First-principles data

At the LDA level, the point defect $\mathrm{Sb_{Te}}$ (site 1 of 3) in ordered MoS$_{1.25}$Te$_{0.75}$ (#6) (substitution level 1/6) (remark: doubtful: the cells may be in different spin or electronic states, so their differences needn't come from the stated change) shows a calculated maximum bandgap in the neighbourhood of the Fermi energy of 0.554 eV.

At the LDA level, the (100) Sr$_2$CoPtO$_6$ surface (#87) (10.5 Å thick film) shows a density of electronic states g(E) within roughly 0.2 eV on either side of the Fermi level of 0.618 states/eV per atom, a spin polarization around the Fermi energy of -39.87 % and a maximum local spin moment of 1.913 μB.

At the N12 level, the point defect $\mathrm{Si_{P}}$ in a sheet of GeP (substitution level 1/24) (remark: doubtful: a missing or small moment may come from starting with too little spin, or none) shows a work function φ of 5.16 eV.

According to HSE, the neutral point defect $\mathrm{In_{Te}}$ (site 3 of 5) in a sheet of InSb$_5$Se$_4$Te$_5$ (30 atoms per supercell) (remark: doubtful) has a work function φ of 4.01 eV.

At the r²SCAN level, a 2D sheet of ZrSnSe$_4$ (#13) (1 monolayer) shows a VBM depth below vacuum of 6.30 eV.

According to LDA+U, the point defect $\mathrm{Sn_{V}}$ in wakefieldite (YVO$_4$) (substitution level 1/6) has a cell spin magnetic moment of 0.965 μB and a maximum local spin moment of 0.136 μB.

At the MS1 level, the (11-20) CsLuTe$_2$ surface (#194) (11.0 Å thick film) (remark: doubtful: it includes the strain energy of another functional's geometry) shows a specific surface energy of 0.35 J m⁻².

At the LDA level, a sheet of ZrPt2S6 (C2/m) (1 layer) shows a VBM depth below vacuum of 6.19 eV.

At the r²SCAN+D3(BJ)-ATM level, the point defect $\mathrm{Sn_{Ti}}$ (site 1 of 2) in HfTi$_2$VN$_4$ (#99) (substitution level 1/8) (remark: doubtful: the cells may be in different spin or electronic states, so their differences needn't come from the stated change) shows a ΔE$_{sub}$ of 5.55 eV.

According to MACE-MPA-0 (machine-learned potential), the neutral point defect $\mathrm{v_{K}}$ (next to 4 Bi, 1 K, 3 Na and 3 Rb) in ordered Rb$_{0.5}$K$_{1.5}$NaBi (#156) (32-atom simulation cell, with respect to the elemental phases) has a formation energy of 0.55 eV.

According to r²SCAN, the neutral point defect $\mathrm{F_{i}}$ in KCrC$_4$H$_4$O$_{10}$ (#12) (40-atom simulation cell, with respect to the elemental phases) has a formation energy of -1.01 eV.

At the GGA-PBEsol level, PdAu$_4$SnAs$_2$ (#71) shows a crystal density of 12.81 g/cm3, an average nearest-neighbor distance of 2.660 Å, a lattice parameter along the a axis of 4.172 Å, a b lattice parameter of 5.642 Å, a c-axis length of 12.81 Å and an Au–neighbour distance averaged over the 9 closest atoms of 2.840 Å.

At the PBE0@PBE level, the point defect $\mathrm{Te_{I}}$ in BiSeI (#62) (substitution level 1/8) shows a calculated occupied-unoccupied gap of 1.451 eV, a cell spin magnetic moment of 1 μB and a maximum local spin moment of 0.310 μB.

According to r²SCAN, the point defect $\mathrm{Pd_{Al}}$ in Ti$_3$AlC (#166) (substitution level 1/7) has a density of electronic states g(E) within roughly 0.4 eV on either side of the Fermi level of 0.622 states/eV per atom.

At the HSE level, the point defect $\mathrm{La_{Ba}}$ in Ba$_2$OsInO$_6$ (#225) (substitution level 1/8) (remark: not the ground state; doubtful) shows a calculated maximum bandgap in the neighbourhood of the Fermi energy of 1.168 eV.

At the GGA-PBEsol level, ordered Ta$_{0.75}$Nb$_{0.25}$W (#47) shows a density of electronic states g(E) within roughly 0.4 eV on either side of the Fermi level of 0.727 states/eV per atom.